Simulation summary

compound	symmetry	theory	result	expt.
FeK2O3	Cmcm	r2SCAN+U	density 3.30 g/cm³; energy above competing phases 24 meV/atom	-
SnTe	P63mc	r2SCAN+rVV10	density 6.24 g/cm³; energy above competing phases 29 meV/atom; cohesive energy 3.24 eV/atom	SnTe (Fm-3m): density = 6.5 g/cm³, cohesive energy = 568 kJ/mol, or 2.94 eV per atom (heats of formation)
Be2Hf3Ge2	Immm	DFT (r2SCAN)	density 10.54 g/cm³; energy above competing phases -46 meV/atom; cohesive energy 5.57 eV/atom; states at Fermi level 0.28 per eV per atom	-
Zn3Rh8Si5	Pm	DFT (r2SCAN)	density 8.68 g/cm³; cohesive energy 5.05 eV/atom; states at Fermi level 0.35 per eV per atom	-
Ir3Rh2AgAs4Te8	P-3	r2SCAN+rVV10	density 9.51 g/cm³; energy above competing phases 107 meV/atom; cohesive energy 4.22 eV/atom; states at Fermi level 0.11 per eV per atom	-
Nb2CaO6	P-3	r2SCAN+U	density 4.46 g/cm³; energy above competing phases 36 meV/atom	Nb2CaO6 (orthorhombic, Pbcn): density = 4.78 g/cm³ (single crystal, X-ray density, X-ray diffraction)
Cd6Nd2S9	P31m	DFT (r2SCAN)	density 4.62 g/cm³; energy above competing phases 40 meV/atom	-
GaIn6	Pbcm	DFT (r2SCAN)	density 7.07 g/cm³; states at Fermi level 0.39 per eV per atom	-
RuPaGe	Cmcm	DFT (r2SCAN)	density 11.95 g/cm³; energy above competing phases 44 meV/atom; cohesive energy 6.17 eV/atom; states at Fermi level 0.73 per eV per atom	-
La2TeBr2	R-3m	r2SCAN+rVV10	density 5.49 g/cm³; energy above competing phases 37 meV/atom; cohesive energy 4.73 eV/atom; states at Fermi level 0.45 per eV per atom	-
Ge2V2O7	C2/c	r2SCAN+U	density 4.26 g/cm³; energy above competing phases 58 meV/atom	-
K2BaO	P4/nmm	DFT (r2SCAN)	density 1.96 g/cm³; energy above competing phases 55 meV/atom; cohesive energy 2.97 eV/atom; states at Fermi level 0.38 per eV per atom	-
Zr4Nb4Ni	Cmc21	DFT (r2SCAN)	density 7.53 g/cm³; energy above competing phases 58 meV/atom; cohesive energy 5.95 eV/atom; states at Fermi level 1.14 per eV per atom	-
Cr16O25	P-3	r2SCAN+U	density 4.65 g/cm³; energy above competing phases 41 meV/atom	-
HfPtS4	R-3m	r2SCAN+rVV10	density 6.54 g/cm³; energy above competing phases 14 meV/atom; cohesive energy 5.30 eV/atom	-
Mn2NiF6	R3	r2SCAN+U	density 3.87 g/cm³; energy above competing phases 60 meV/atom	-
Ti2N2BrF	P4/nmm	r2SCAN+rVV10	density 3.83 g/cm³; cohesive energy 5.69 eV/atom	-
Ti5Ge2N8	Cmmm	DFT (r2SCAN)	density 5.56 g/cm³; energy above competing phases 224 meV/atom; cohesive energy 5.78 eV/atom; states at Fermi level 0.20 per eV per atom	-
fluorite-type Sn2Pt	-	DFT (r2SCAN)	density 10.54 g/cm³; energy above competing phases -13 meV/atom; states at Fermi level 0.30 per eV per atom	-
Ga2Nb3Ti3	R32	DFT (PBEsol)	density 7.18 g/cm³; energy above competing phases 57 meV/atom; states at Fermi level 1.53 per eV per atom	-
Ti3Ag	Pm-3m	r2SCAN+rVV10	density 6.08 g/cm³; cohesive energy 4.38 eV/atom; states at Fermi level 1.217 per eV per atom	-
MoTeSe	P-3m1	r2SCAN+rVV10	density 7.25 g/cm³; energy above competing phases 29 meV/atom; cohesive energy 4.24 eV/atom	-
SmHgW2O8	P-1	r2SCAN+rVV10	density 7.58 g/cm³	-
MnCoB2	Pmn21	DFT (r2SCAN)	density 7.02 g/cm³; energy above competing phases 43 meV/atom; cohesive energy 5.42 eV/atom; states at Fermi level 0.27 per eV per atom	-